Simulation summary

HISS predicts that O substituted for the threefold N of a dangling bond backed by two Si and one Al, near the interface of Si3N4 with the polar faces of Al0.25Ga0.75N (1.1 Å into the amorphous Si3N4 from interface 1, the metal face, (0001), of Al0.25Ga0.75N against Si3N4) (remark: one site in one model; not checked against measurements) has a ΔE of passivation with O2 and N2 molecular references at E_F = E_midgap(Al0.25Ga0.75N), negative = exothermic of -3.56 eV.